First-principles data

Compound & Symmetry & Case & Functional & Remark & Phonon thermal conductivity at 200 K [W/(m·K)] & Phonon thermal conductivity at 400 K [W/(m·K)] & Phonon thermal conductivity at 600 K [W/(m·K)] \\
\hline
alpha-alumina & No. 167 & Zn interstitial defect ($\mathrm{Zn_{i}}$), defect charge +2, conc. 1E20 cm-3, w/o free-carrier scattering, directional avg. & HSE06 (partly with r2SCAN force constants) + T-matrix and Boltzmann transport & the same calculation in r2SCAN missed its lab check on dopants that give free carriers; the defect's scattering is probably a little low & 45.6 & 20.7 & 14.2 \\
4H-silicon carbide & - & Ni atom occupying a Si lattice site ($\mathrm{Ni_{Si}}$), 4H phase, 1×10²⁰ defects/cm³ on Si h sites, -1 charge state, spin moment 3 μ$_B$ each, excluding scattering by free carriers, isotropic average & PBEsol (partly with r2SCAN force constants) + T-matrix and Boltzmann transport & the same calculation in r2SCAN missed its lab check on dopants that give free carriers; the defect's scattering is probably a little low; leaves out scattering by the defect's spin or reorientation; from a small supercell, whose images affect the defect strongly & 366 & 147 & 97.7 \\
zinc-blende aluminum arsenide & No. 216 & P atom occupying an Al lattice site ($\mathrm{P_{Al}}$), defects of charge +2 at 1 × 10²⁰ cm⁻³, no scattering by free electrons or holes & PBEsol (partly with r2SCAN force constants) + T-matrix and Boltzmann transport & the same calculation in r2SCAN missed its lab check on dopants that give free carriers; the defect's scattering is probably a little low & 68.6 & 35.0 & 22.9 \\
cubic indium phosphide & No. 216 & Hf atom occupying an In lattice site ($\mathrm{Hf_{In}}$), defects of charge +1 at 1 × 10²⁰ cm⁻³, no scattering by free electrons or holes & HSE06 (partly with r2SCAN force constants) + T-matrix and Boltzmann transport & the same calculation in r2SCAN missed its lab check on dopants that give free carriers; the defect's scattering is probably a little low & 45.3 & 25.9 & 18.0 \\
wurtzite aluminum nitride & No. 186 & Au atom occupying an Al lattice site ($\mathrm{Au_{Al}}$), defect charge -2, conc. 1E20 cm-3, w/o free-carrier scattering, directional avg. & PBEsol (partly with r2SCAN force constants) + T-matrix and Boltzmann transport & the same calculation in r2SCAN missed its lab check on dopants that give free carriers; the defect's scattering is probably a little low; may not be converged in the phonon mesh; from a small supercell, whose images affect the defect strongly; rough, as an atom is too loosely held to be harmonic & 134 & 91.8 & 68.8 \\
zinc-blende boron phosphide & - & C atom occupying a B lattice site ($\mathrm{C_{B}}$), defects of charge +1 at 1 × 10²⁰ cm⁻³, no scattering by free electrons or holes & r2SCAN + T-matrix and Boltzmann transport & this method missed its lab check on dopants that give free carriers & 855 & 301 & 182 \\
wurtzite GaN & P63mc & Mn on Ga's site, neutral, 4 unpaired electrons, 1e20 defects/cm³, averaged over directions & PBEsol (partly with r2SCAN force constants) + T-matrix and Boltzmann transport & the same calculation in r2SCAN missed its lab check; leaves out scattering by the defect's spin or reorientation; from a small supercell, whose images affect the defect strongly; sensitive to a small gap between the defect's levels & 189 & 104 & 72.5 \\
diamond cubic silicon & - & substitutional Co dopant ($\mathrm{Co_{Si}}$), neutral charge state, 1 unpaired electron, defect concentration 1 × 10²⁰ cm⁻³ & PBEsol (partly with r2SCAN force constants) + T-matrix and Boltzmann transport & the same calculation in r2SCAN missed its lab check; leaves out scattering by the defect's spin or reorientation; rough, as its electronic state depends on the k-points & 52.9 & 33.6 & 25.1 \\